ordered Mg0.75Zn0.25O [P-6m2, no. 187] (under 6 GPa) was studied in r2SCAN, where its mean lattice thermal conductivity at 300 K equals 40.10 W/(m K), its lattice thermal conductivity across the c axis at 300 K equals 35.81 W/(m K), its lattice thermal conductivity along the c axis at 300 K equals 48.68 W/(m K) and its mean lattice thermal conductivity at 300 K with a single isotope of each element equals 42.07 W/(m K). InAsS [P21/m, no. 11] was studied in PBEsol, where its lowest optical phonon at the zone centre (negative if imaginary) equals 25.33 cm⁻¹.